DD-r²SCANH predicts that Al4 Ba1 O8 Sr1 (Imm2) has a calculated widest gap near the Fermi level of 8.100 eV and a calculated gap between filled and empty levels of 8.100 eV.
HSE06 hybrid DFT gives S substituting for O (site 4 of 6) in TaNbO5 (P2/m) (1 in 20) a calculated widest gap near the Fermi level of 2.524 eV and a calculated gap between filled and empty levels of 2.524 eV.
GGA-PBEsol gives a fluorine substitutional on oxygen (FO) (site 1 of 4) in ordered Mg0.75Zn0.25O (P4/nmm) (with 6.25% fluorine) a calculated widest gap near the Fermi level of 1.723 eV and a calculated gap between filled and empty levels of 0.000 eV.
AM05 predicts that a neutral O vacancy in CaPdSeO6 (P312) (27-atom cell) has a calculated widest gap near the Fermi level of 0.984 eV and a calculated gap between filled and empty levels of 0.984 eV.
r²SCAN+rVV10 predicts that Hf substituting for Sn in 1T-SnSe2 (P-3m1) (5.56% Hf) has a calculated widest gap near the Fermi level of 0.911 eV and a calculated gap between filled and empty levels of 0.911 eV. Measurements on undoped SnSe2 (CdI2 type (C6), P-3m1) find a band gap of 1.0 eV (indirect).
HSE06 hybrid DFT predicts that MoBiF6 (R-3) has a calculated widest gap near the Fermi level of 3.458 eV, a calculated gap between filled and empty levels of 3.458 eV and a largest spin moment on one atom of 2.014 μB.
HSE06 hybrid DFT predicts that a neutral vacant sulfur site (VS) (site 2 of 3) in Al1 Na1 P2 S6 (Fdd2) (supercell of 40 atoms) has a calculated widest gap near the Fermi level of 3.167 eV and a calculated gap between filled and empty levels of 3.167 eV.
AK13 gives Ag3NbSe2Te2 (Cmm2) a calculated widest gap near the Fermi level of 1.371 eV and a calculated gap between filled and empty levels of 1.371 eV.
B1WC predicts that Ag1 In1 O5 Se1 (C2/c) has a calculated widest gap near the Fermi level of 1.958 eV and a calculated gap between filled and empty levels of 1.958 eV.
HSE06 hybrid DFT predicts that P substituting for O (next to 2 Mg) in MgAc2O4 (I4/mmm) (1 in 20) has a calculated widest gap near the Fermi level of 1.901 eV, a calculated gap between filled and empty levels of 1.901 eV, a net spin moment of the cell of 1 μB and a largest spin moment on one atom of 0.405 μB.
r²SCAN+rVV10 gives Br5 Mo1 O1 Rb2 (I4mm) a calculated widest gap near the Fermi level of 1.278 eV and a calculated gap between filled and empty levels of 1.278 eV.
DD-r²SCANH predicts that a neutral scandium-on-aluminum antisite (ScAl) in Al1 Ga1 N4 Sc2 (Pm) (supercell of 32 atoms) has a calculated widest gap near the Fermi level of 4.253 eV and a calculated gap between filled and empty levels of 4.253 eV.
HSE06 hybrid DFT gives a nanosheet of ordered WS1.4Se0.6 a calculated widest gap near the Fermi level of 2.338 eV and a calculated gap between filled and empty levels of 2.338 eV.
revPBE0 gives a neutral Zr-on-Ag antisite (site 1 of 2) in K2Ag2ZrS4 (C2) (36-atom cell) (remark: doubtful) a calculated widest gap near the Fermi level of 1.778 eV.
DFT-LDA predicts that a neutral vacant selenium site (VSe) (site 2 of 2) in Cs1 Li2 Rb1 Se2 (P4mm) (supercell of 48 atoms) has a calculated widest gap near the Fermi level of 1.640 eV and a calculated gap between filled and empty levels of 0.510 eV.
DD-RSH-CAM+SOC predicts that Ba1 La1 Nb1 O6 Zn1 (P1) has a calculated widest gap near the Fermi level of 6.227 eV and a calculated gap between filled and empty levels of 6.227 eV.